With DFT (r2SCAN), we obtain for a neutral Cu monovacancy in hexagonal CuDySn in P63mc (Cu-rich) a unrelaxed formation energy of 1.02 eV and a change of net moment without 4f moments of 0.0 μB.
With PBE0, we obtain for Ga on Zn's site next to Mg on Zn's site in wurtzite ZnO in P63mc a binding energy (positive if they attract) (Ga_Zn(+1) + Mg_Zn(0) → Ga_Zn–Mg_Zn(+1)) of -0.01 eV.
With DFT (r2SCAN), we obtain for tetragonal FePt2Ti(0 0 1) surface in I4/mmm (top layer TiFe, then 2 Pt) a work function of 4.26 eV.
With PBE0, we obtain for Ge on Al's site next to Hf on Al's site in α-Al2O3 in R-3c a transition level above valence band (+2/0) of 5.09 eV, a transition level above valence band (0/-1) of 7.15 eV and a transition level above valence band (-1/-2) of 7.30 eV.
Calculations on Na on the Zn site in rhombohedral IGZO (ZnInGaO4) in R3m with r2SCAN with HSE06 band edges (remark: further charges may be stable) yield a unpaired electrons (charge 0) of 1 and a unpaired electrons (charge -1) of 0.00.
With DFT (r2SCAN), we obtain for half-Heusler titanium cobalt antimonide(1 0 0) surface (top layer a half layer of Co, then TiSb) a work function of 3.61 eV.
With r2SCAN with HSE06 band edges, we obtain for interstitial H in orthorhombic monocalcium gallate (CaGa2O4) in Pna21 a transition level above valence band (+1/-1) of 4.17 eV and a transition level below conduction band (+1/-1) of 0.70 eV.
Calculations on a Cu monovacancy in monoclinic CuNdS2 in P21/c with hybrid DFT (HSE06) (remark: 4f levels left out) yield a transition level above valence band (0/-1) of 0.03 eV and a transition level below conduction band (0/-1) of 2.04 eV.
With DFT (r2SCAN), we obtain for the (103) surface of TlCu6S4 in I4/mmm (ending in S over Cu) an outer atoms move out from slab middle (S) of 0.07 Å.
Calculations on a self-trapped hole in orthorhombic AlSe5Sr2Tb in Cmc21 with r2SCAN+rVV10 (remark: no self-trapped carrier was found) yield a trapping energy of 0.00 eV.
With r2SCAN with HSE06 band edges, we obtain for a Sn monovacancy in orthorhombic La2S5Sn in Pbam (in the growth that favours it most) a formation energy with Fermi level in mid gap of 2.00 eV.
With hybrid DFT (HSE06), we obtain for triclinic BaO20Ti10(0 1 -1) surface in P-1 (top layer Ba, then 5 O, from the bulk band edges) an ionization energy of 4.31 eV.
With hybrid DFT (HSE06), we obtain for Nb on the Ti site in monoclinic bismuth pyrotitanate (Bi2Ti2O7) in C2/m a transition level above valence band (+1/0) of 3.44 eV, a transition level below conduction band (+1/0) of 0.41 eV, a transition level above valence band (0/-1) of 3.47 eV, a transition level below conduction band (0/-1) of 0.38 eV, a transition level above valence band (-1/-2) of 3.56 eV and a transition level below conduction band (-1/-2) of 0.29 eV.
With r2SCAN+rVV10, we obtain for a random alloy of ZnIn2Se3Te in I-4 a mean nearest neighbour distances (Zn–Se) of 2.47 Å, a mean nearest neighbour distances (Zn–Te) of 2.63 Å, a mean nearest neighbour distances (In–Se) of 2.61 Å and a mean nearest neighbour distances (In–Te) of 2.78 Å.
Calculations on C11H11NO5Zn in P21 with hybrid DFT (HSE06) yield a calculated layer band gap of 5.29 eV.
With DFT (r2SCAN), we obtain for orthorhombic Cr6Ge6Y(0 1 1) surface in Amm2 (top layer 2 Ge, then Y) a work function of 3.84 eV.
Calculations on a Se monovacancy in cubic ordered ZnTe0.125Se0.875 in F-43m (site 24g at 0.5 0.25 0.25) with r2SCAN with HSE06 band edges (remark: further charges may be stable) yield a zero phonon line (electron capture at charge +1) of 1.49 eV, a relaxation energy (electron capture at charge +1) of 1.11 eV, a mean phonon energy (electron capture at charge +1) of 13 meV, a lower bound on the Huang Rhys factor (electron capture at charge +1) of 86.8 and a classical barrier to nonradiative capture (electron capture at charge +1) of 0.03 eV.
With DFT (r2SCAN), we obtain for zinc-blende gallium mononitride(1 1 0) surface (top layer GaN, then GaN) a filled surface states above valence top of 0.17 eV and a tensile surface stress averaged over directions of -0.5 N/m.
Calculations on the F–Al complex (F(i)–Al(Si)) in low quartz (silicon(IV) oxide) with PBE0 (remark: Al_Si–F_i(0) can rearrange into a lower defect; Al_Si–F_i can rearrange into a lower defect; F_i can rearrange into a lower defect) yield a binding energy (positive if they attract) (Al_Si(0) + F_i(0) → Al_Si–F_i(0)) of 1.54 eV.
Calculations on Cl on the O site in tetragonal lanthanum oxide fluoride with hybrid DFT (HSE06) yield a transition level above valence band (+1/0) of 5.45 eV, a transition level below conduction band (+1/0) of 0.92 eV, a transition level above valence band (0/-1) of 5.70 eV and a transition level below conduction band (0/-1) of 0.67 eV.
Calculations on tetragonal BaMg12(1 0 1) surface in I4/mmm (top layer Mg, then 4 Mg) with DFT (r2SCAN) yield a work function of 3.72 eV.
Calculations on tetragonal ordered SrIn0.5Ga3.5(1 0 0) surface in P-4m2 (top layer SrInGa3, then SrGa4) with DFT (r2SCAN) yield a work function of 3.80 eV.
With DFT (r2SCAN), we obtain for tetragonal Ge4In6Y11(1 1 0) surface in I4/mmm (top layer a half layer of Ge, then 2 In) an outer atoms move out from slab middle (Ge) of -0.40 Å.
Calculations on interstitial H in Y(SeO3)F in P21/m (in the growth that favours it most) with r2SCAN with HSE06 band edges yield a formation energy with Fermi level at valence band top (charge +1) of -1.31 eV, a formation energy with Fermi level at valence band top (charge 0) of 1.41 eV and a formation energy with Fermi level at valence band top (charge -1) of 4.54 eV.
Calculations on monoclinic AlCa3N3(0 0 1) surface in P21/c (top layer Ca, then N, from the bulk band edges) with hybrid DFT (HSE06) yield an electron affinity of -0.59 eV.
Calculations on the (10-1) surface of monoclinic NbTe2 in C2/m (ending in Te over Nb) with r2SCAN+rVV10 yield an outer atoms move out from slab middle (Te) of -0.09 Å.
With r2SCAN+rVV10 with HSE06 band edges, we obtain for Te on Hg's site in HgCd3Te4 in P-4m2 (remark: further charges may be stable) a zero phonon line (electron capture at charge +1) of 0.77 eV, a relaxation energy (electron capture at charge +1) of 0.44 eV, a mean phonon energy (electron capture at charge +1) of 13 meV, a lower bound on the Huang Rhys factor (electron capture at charge +1) of 34.5 and a classical barrier to nonradiative capture (electron capture at charge +1) of 0.06 eV.
With DFT (r2SCAN), we obtain for the C–B complex (C(Si)–B(Si)) in beta-trisilicon tetranitride in P63/m a binding energy (positive if they attract) (B_Si(0) + C_Si(+1) → B_Si–C_Si(+1)) of 0.59 eV, a binding energy (positive if they attract) (B_Si(0) + C_Si(0) → B_Si–C_Si(0)) of 0.55 eV, a binding energy (positive if they attract) (B_Si(-1) + C_Si(0) → B_Si–C_Si(-1)) of -0.04 eV, a binding energy (positive if they attract) (B_Si(-1) + C_Si(-1) → B_Si–C_Si(-2)) of -0.16 eV and a binding energy (positive if they attract) (B_Si(-1) + C_Si(-2) → B_Si–C_Si(-3)) of -0.76 eV.
With DFT (r2SCAN), we obtain for MnP-type ruthenium monophosphide(0 1 1) surface (top layer P, then Ru) a tensile surface stress averaged over directions of 0.0 N/m.
Calculations on a (0 1 0)-oriented surface of orthorhombic tricopper silicide (Cu3Si) in Pmmn (top layer 2 Cu, then CuSi) with DFT (r2SCAN) yield a work function of 4.51 eV.
Calculations on tetragonal CuF6MgZn(1 0 1) surface in P42nm (top layer F, then Cu, F and F, from the bulk band edges) with DFT (r2SCAN) yield an electron affinity of 5.46 eV.
Calculations on the vacancy–Al complex (V(Te)–Al(Zn)) in zinc telluride (ZnTe) with DFT (r2SCAN) (remark: Al_Zn–v_Te can rearrange into a lower defect; v_Te can rearrange into a lower defect) yield a binding energy (positive if they attract) (Al_Zn(+1) + v_Te(+2) → Al_Zn–v_Te(+3)) of -1.12 eV and a binding energy (positive if they attract) (Al_Zn(+1) + v_Te(0) → Al_Zn–v_Te(+1)) of 0.14 eV.